Computed values

Within r²SCAN ΔSCF, a silicon-on-aluminum substitution next to a carbon-on-aluminum substitution in corundum (Al2O3) (charge +2, atom: O with 1 C at 1.30 Å and 1 Al at 2.02 Å, 1.3 Å from the defect) (remark: such values missed their lab check) is found to have an O 1s binding energy shift with respect to the pristine bulk of 3.17 eV, an initial-state component of the oxygen 1s XPS chemical shift, referenced to the defect-free host of 3.26 eV and a core-hole screening component of the oxygen 1s XPS chemical shift vs. the defect-free crystal of -0.09 eV.

Within HSE06 ΔSCF on r²SCAN geometries, an O atom (neighbours In at 2.01 Å (which has 5 O), In at 2.12 Å (6 O), In at 2.20 Å (5 O); 2.64 Å from the defect) at an O vacancy holding one H (charge -1; as H on metal; the missing O was bonded to 2 In and 1 Ga; nearest metals In at 1.9 Å, In at 2.1 Å, Ga at 2.9 Å, In at 3.1 Å and Ga at 3.2 Å) in a-In–Ga–Zn–O with cation ratio In:Ga:Zn = 4:2:3 (remark: not checked against measurements; a learned potential made the glass; it may ionize in a larger cell; metals trap two of the electrons, and in HSE06 such forms are almost never as stable as charge +1; includes a lasting rearrangement of the glass; without the cell's charged background, about 0.2 eV higher per unit of positive charge) is found to have a XPS chemical shift ΔE_b of the O 1s level relative to its mean in the defect-free film of -0.60 eV.

Within LAK ΔSCF on r²SCAN geometries, an O atom (neighbours Zn at 1.90 Å (which has 4 O), Zn at 1.91 Å (4 O), Zn at 1.98 Å (4 O)) in amorphous In-Ga-Zn oxide (In:Ga:Zn = 5:1:6) (defect-free, quenched sample 3) (remark: not checked against measurements; a learned potential made the glass) is found to have a XPS chemical shift ΔE_b of the O 1s level relative to its mean in the defect-free film of 0.15 eV.

Within PBEsol ΔSCF on r²SCAN geometries, hydrogen in an interstitial position next to a silicon-on-hafnium substitution in baddeleyite-type HfO2 (charge -1, atom: O with 1 Si at 1.63 Å and 2 Hf at 2.10 to 2.20 Å, 1.6 Å from the defect) (remark: such values missed their lab check) is found to have an O 1s BE shift referenced to the same crystallographic site in the pristine host of 0.87 eV and an O 1s binding energy minus its site-averaged value in the defect-free lattice of 0.63 eV.

Within LAK ΔSCF on r²SCAN geometries, an O atom (neighbours Ga at 1.81 Å (which has 4 O), Zn at 1.97 Å (5 O), In at 2.10 Å (5 O); 3.6 Å from the defect) at interstitial H (charge -1; as H on metal; nearest metals Ga at 1.6 Å, Zn at 1.7 Å, In at 2.9 Å, Zn at 3.0 Å and Zn at 3.5 Å) in a-InGaZnO4 (remark: not checked against measurements; a learned potential made the glass; usually not the lowest form at this charge; includes a lasting rearrangement of the glass; without the cell's charged background, about 0.2 eV higher per unit of positive charge) is found to have a XPS chemical shift ΔE_b of the O 1s level relative to its mean in the defect-free film of -0.18 eV.

An O atom (bonded to 3 Zr at 2.04 to 2.15 Å; 1.8 Å into the monoclinic ZrO2 from the interface) in a stack of interface model of monoclinic ZrO2(001) on a-SiO2 was studied in r²SCAN ΔSCF on HSE06 geometries (remark: atoms' shifts narrowly missed their lab check; one small model of the interface), where its O 1s core-electron binding energy (CEBE) minus its mean inside the monoclinic ZrO2 equals -0.09 eV.

An O atom (bonded to 3 Al at 1.73 to 1.89 Å; 2.2 Å from the defect's centre; 3.0 Å into the amorphous Al2O3 from the interface at the Ga face (0001) of GaN) at an O vacancy (charge 0; 3.6 Å into the amorphous Al2O3 from the interface at the Ga face (0001) of GaN) in a stack of Al2O3/GaN(0001) stack was studied in r²SCAN ΔSCF on HSE06 geometries (remark: atoms' shifts narrowly missed their lab check; one small model of the interface; the glass has partly ordered), where its core-level shift (CLS) of O 1s from its mean binding energy inside the pristine (defect-free) amorphous Al2O3 equals -0.71 eV.

An O atom (neighbours Ga at 1.88 Å (which has 4 O), Zn at 1.96 Å (4 O), In at 2.06 Å (6 O)) in amorphous In-Ga-Zn oxide (In:Ga:Zn = 2:2:1) (defect-free, quenched sample 4) was studied in r²SCAN ΔSCF (remark: not checked against measurements; a learned potential made the glass), where its XPS chemical shift ΔE_b of the O 1s level relative to its mean in the defect-free film equals -0.77 eV.

An O atom (bonded to 1 Mg at 1.96 Å and 2 Hf at 1.96 to 2.06 Å; bonded to the added Mg; 4.2 Å into the monoclinic HfO2(010) from the electrode's outer plane) at Mg on Hf's site (3.2 Å into the monoclinic HfO2(010) from the electrode's outer plane) in a stack of monoclinic HfO2(010) between TiN(001) electrodes with 3.7 more O per nm² was studied in LAK ΔSCF on r²SCAN geometries (remark: atoms' shifts narrowly missed their lab check; one small model of the interface), where its O 1s core-level shift relative to the same atom in the defect-free structure equals -0.48 eV.

Within r²SCAN ΔSCF on HSE06 geometries, an O atom (bonded to 1 Si at 1.64 Å and 2 Hf at 2.00 to 2.35 Å; 3.4 Å from the defect's centre; at the interface) at an O vacancy (charge 0; 0.2 Å into the monoclinic HfO2 from the interface) in a stack of interface model of monoclinic HfO2(001) on a-SiO2 (remark: atoms' shifts narrowly missed their lab check; one small model of the interface) is found to have an O 1s core-level shift relative to the same atom in the defect-free structure of 0.06 eV.

Within PBEsol ΔSCF on r²SCAN geometries, a hafnium-on-silicon substitution next to a boron-on-silicon substitution in quartz (SiO2) (space group P3_221, no. 154) (charge -1, atom: O with 1 B at 1.46 Å and 1 Hf at 1.89 Å, 1.5 Å from the defect) (remark: such values missed their lab check) is found to have an O 1s binding energy shift with respect to the pristine bulk of -2.87 eV.

Within r²SCAN ΔSCF on HSE06 geometries, an O atom (bonded to 2 Si at 1.64 Å with an angle of 176°; 1.0 Å from the defect's centre; 1.0 Å into the Si from the interface) at a Si vacancy (charge -2; 0.6 Å into the Si from the interface) in a stack of Si4O5N2/Si(001) interface (remark: atoms' shifts narrowly missed their lab check; one small model of the interface; atoms move off their sites; includes this model's interface dipole) is found to have a core-level shift (CLS) of O 1s from its mean binding energy inside the pristine (defect-free) amorphous Si4O5N2 of -1.97 eV.

Within r²SCAN ΔSCF, a tin-on-zirconium substitution in baddeleyite (ZrO2) (charge -2, atom: O with 3 Zr at 2.11 to 2.19 Å and 1 Sn at 2.60 Å, 2.6 Å from the defect) (remark: such values missed their lab check) is found to have an O 1s BE shift referenced to the same crystallographic site in the pristine host of -0.91 eV, an O 1s binding energy minus its site-averaged value in the defect-free lattice of -0.69 eV, an O 1s initial-state CLS vs. the equivalent site in defect-free bulk of -0.74 eV and a final-state term of the O 1s CLS (referenced to the equivalent site in the defect-free bulk) of -0.17 eV.

Within PBEsol ΔSCF on r²SCAN geometries, a fluorine-on-oxygen substitution in hexagonal La2O3 (charge +1, on the O site with 6 La at 2.73 Å, atom: O with 4 La at 2.31 to 2.46 Å, 5.1 Å from the defect) (remark: such values missed their lab check) is found to have an O 1s BE shift referenced to the same crystallographic site in the pristine host of 0.20 eV and an O 1s binding energy minus its site-averaged value in the defect-free lattice of 0.33 eV.

Within r²SCAN ΔSCF on HSE06 geometries, an O atom (bonded to 1 C at 1.46 Å and 1 Si at 1.63 Å with an angle of 128°; 0.7 Å into the amorphous SiO2 from the interface at the C face (000-1) of 4H-SiC) in a stack of SiO2 on 4H-SiC(0001) and (000-1) (model 2) (remark: atoms' shifts narrowly missed their lab check; one small model of the interface) is found to have an oxygen 1s binding energy minus its average over the interior of the amorphous SiO2 layer of -0.38 eV.

An O atom (bonded to 2 Si at 1.60 to 1.68 Å with an angle of 154°; 2.5 Å from the defect's centre; 0.3 Å into the amorphous SiO2 from the interface) at a regular Si-Si bond with added F (charge -1; 1.2 Å into the Si from the interface) in a stack of nitrided Si(001)/SiO2 stack was studied in HSE06 ΔSCF (remark: atoms' shifts narrowly missed their lab check; one small model of the interface; atoms move off their sites), where its O 1s core-level shift relative to the same atom in the defect-free structure equals -0.81 eV.

An O atom (bonded to 1 Si at 1.64 Å and 1 Al at 1.68 Å with an angle of 129°; 3.5 Å from the defect's centre; 0.7 Å into the amorphous SiO2 from the interface) at interstitial H (charge +1; 1.5 Å into the amorphous SiO2 from the interface) in a stack of a-Al2O3/a-SiO2 stack was studied in HSE06 ΔSCF (remark: atoms' shifts narrowly missed their lab check; one small model of the interface; includes a wider rearrangement of the stack; includes this model's interface dipole; not converged with the cell's size), where its core-level shift (CLS) of O 1s from its mean binding energy inside the pristine (defect-free) amorphous Al2O3 equals 0.28 eV.

Within RPBE ΔSCF on r²SCAN+rVV10 geometries, an O atom (in O2; bonded to O, and to Cu of the surface) of reacted O3 (split into O2 (on Cu) and O (on Cu)) on clean (111) surface of copper (coverage 1.14 per nm²) (remark: not checked against measurements; other products may be lower) is found to have a shift in the oxygen 1s binding energy with respect to oxygen bonded to oxygen in gaseous O3, once the adsorbate-free surface's work function is added of -7.00 eV.

An aluminum monovacancy in rhombohedral perovskite LaAlO3 (charge -3, atom: O with 1 Al at 1.81 Å and 4 La at 2.39 to 2.73 Å, 2.1 Å from the defect) was studied in HSE06 ΔSCF on r²SCAN geometries (remark: such values missed their lab check), where its O 1s binding energy shift with respect to the pristine bulk equals -1.21 eV.

An O atom (bonded to 2 Si at 1.59 to 1.62 Å with an angle of 128°; 2.4 Å into the amorphous SiO2 from the Si/SiO2 interface at the channel's upper face) in a stack of Al2O3/SiO2 on Si(001) was studied in HSE06 ΔSCF (remark: atoms' shifts narrowly missed their lab check; one small model of the interface), where its O 1s XPS chemical shift referenced to the mean line in the interior of the amorphous SiO2 above the channel equals -0.20 eV.

Within LAK ΔSCF on r²SCAN geometries, an O atom (of a hydroxyl; neighbours Ga at 1.95 Å (which has 3 O), In at 2.15 Å (6 O); H at 0.988 Å; 0.99 Å from the defect) at interstitial H (charge -1; as a hydroxyl; nearest metals Ga at 2.4 Å, In at 2.7 Å, In at 2.8 Å, Ga at 3.1 Å and Zn at 3.4 Å) in amorphous In-Ga-Zn oxide (In:Ga:Zn = 1:3:2) (remark: a learned potential made the glass; metals trap two of the electrons, and in HSE06 such forms are almost never as stable as charge +1; without the cell's charged background, about 0.2 eV higher per unit of positive charge) is found to have a XPS chemical shift ΔE_b of the O 1s level relative to its mean in the defect-free film of 0.81 eV.

Within r²SCAN ΔSCF, a lead-on-indium substitution in bixbyite In2O3 (space group Ia-3, no. 206) (charge +1, on the In site with 6 O at 2.13 to 2.23 Å, atom: O with 1 Pb at 2.14 Å and 3 In at 2.21 to 2.26 Å, 2.1 Å from the defect) (remark: such values missed their lab check) is found to have an O 1s binding energy shift with respect to the pristine bulk of 0.62 eV, an initial-state component of the oxygen 1s XPS chemical shift, referenced to the defect-free host of 0.85 eV and a core-hole screening component of the oxygen 1s XPS chemical shift vs. the defect-free crystal of -0.23 eV.

An O atom (neighbours Zn at 1.94 Å (which has 4 O), Zn at 1.98 Å (4 O), Zn at 1.99 Å (5 O), Zn at 2.15 Å (4 O); 3.55 Å from the defect) at an O vacancy (charge 0; the missing O was bonded to 4 Zn; nearest metals Zn at 1.5 Å, Zn at 1.9 Å, Zn at 2.2 Å, Zn at 2.3 Å and Zn at 3.3 Å) in amorphous In-Zn mixed oxide with a molar In-to-Zn ratio of 1:3 was studied in LAK ΔSCF on r²SCAN geometries (remark: not checked against measurements; a learned potential made the glass; includes a lasting rearrangement of the glass), where its XPS chemical shift ΔE_b of the O 1s level relative to its mean in the defect-free film equals -0.20 eV.

Within r²SCAN ΔSCF, an O atom (neighbours Ga at 1.88 Å (which has 4 O), In at 2.10 Å (5 O), In at 2.11 Å (4 O); 2.62 Å from the defect) at an O vacancy (charge 0; the missing O was bonded to 4 In; nearest metals In at 1.7 Å, In at 1.9 Å, In at 2.4 Å, In at 2.7 Å and In at 3.5 Å) in a-In–Ga–Zn–O with cation ratio In:Ga:Zn = 4:1:1 (remark: not checked against measurements; a learned potential made the glass) is found to have a XPS chemical shift ΔE_b of the O 1s level relative to its mean in the defect-free film of 0.47 eV.